Calculated properties

Crystal; Space group; Method; Average volume per atom [Å³ per atom]
YCu2S3; C2/m; r2SCAN; 19
Rb2IClF6; P1; r2SCAN; 21
ZrTiTe4; No. 12; r²SCAN+rVV10; 29
SrCuMnSe3; No. 63; r2SCAN; 22
GdPt2Ge2; P4/nmm; r2SCAN; 19
NaEuTlSn; No. 216; r2SCAN; 29
NaAgGa2S4; No. 82; r2SCAN; 22
Sr2LuReO6; No. 2; r2SCAN; 13